Computed values

Crystal & Symmetry & Case & Functional & Remark & Formation enthalpy [eV] \\
\hline
LaIrRhSnP & P4/nmm & neutral La monovacancy (V$_\text{La}$), 30-atom cell, from the pure elements & hybrid DFT (HSE06) & doubtful: it includes the strain energy of another functional's geometry & 5.12 \\
Cu$_{2}$ZnI$_{4}$ & P-42m & neutral interstitial Cu (Cu$_\text{i}$), 28-atom cell, from the pure elements & r2SCAN+D3(BJ) & doubtful: it includes the strain energy of another functional's geometry & 2.32 \\
Ga$_{6}$P$_{2}$AsSb$_{3}$ & P1 & neutral Ga monovacancy (V$_\text{Ga}$) (site 1 of 6), 24-atom cell, from the pure elements & r2SCAN+SOC & doubtful: it includes the strain energy of another functional's geometry & 3.06 \\
ScZrTaO6 & P42nm & neutral Zr-on-Ta antisite, 36-atom cell, from the pure elements & hybrid DFT (HSE06) & doubtful: it includes the strain energy of another functional's geometry & 1.88 \\
LaRhGa5 & P4/mmm & neutral B interstitial, 28-atom cell, from the pure elements & hybrid DFT (HSE06) & doubtful: it includes the strain energy of another functional's geometry & 0.94 \\
In$_{2}$Al$_{5}$P$_{5}$As$_{2}$ & R3m & neutral As monovacancy (V$_\text{As}$) (site 2 of 2), 42-atom cell, from the pure elements & DFT (PBEsol) & doubtful: it relaxed to a cell whose proportions differ from the given one's by over 8% & 3.88 \\
La$_{3}$B$_{4}$ & Immm & neutral B monovacancy (V$_\text{B}$) (site 2 of 2), 35-atom cell, B-rich & DFT (PBEsol) & - & 2.97 \\
GeSiC & P1 & neutral Ge monovacancy (V$_\text{Ge}$) (site 1 of 4), 48-atom cell, from the pure elements & PET-OMAD-S (machine-learned potential) & - & -0.56 \\
In2GaAlP4 & Amm2 & neutral Ga interstitial, 32-atom cell, from the pure elements & LAK & doubtful: it includes the strain energy of another functional's geometry & 4.53 \\
LaYAuSi$_{3}$ & Fmmm & neutral Si antisite on the Au site (Si$_\text{Au}$), 24-atom cell, from the pure elements & vdW-DF & doubtful: it includes the strain energy of another functional's geometry & 1.16 \\
Co$_{3}$Sn$_{2}$ & R-3m & neutral Co antisite on the Sn site (Co$_\text{Sn}$) (6-fold site), 30-atom cell, Co-rich & r2SCAN+rVV10 & doubtful: it includes the strain energy of another functional's geometry & 1.37 \\
As$_{2}$O$_{3}$ & - & neutral O monovacancy (V$_\text{O}$) (site 1 of 3) in a sheet, 20-atom cell, O-rich & DFT (PBEsol) & - & 2.95 \\